First-principles data

We ran DFT (PBE) on orthorhombic Co1 Fe1 (Cmmm, #65) (under 8 GPa) and found that its density of electronic states g(E) within roughly 0.2 eV on either side of the Fermi level is 0.770 states/eV per atom, its average Fermi velocity is 4.064 10⁵ m/s, its spin polarization near the Fermi level is -58.38 % and its maximum local spin moment is 2.616 Bohr magnetons. When Co1 Fe1 (ordered CsCl type, Pm-3m) at ambient pressure is measured, the ordered moment is 3.05 μB (for Fe, approximate).
When trigonal S3 Se5 W4 (P3m1, #156) (P3m1-type order, 15% pairs of dissimilar atoms) is calculated with HSE06@PBE, the calculated electronic band gap is 0.9 eV.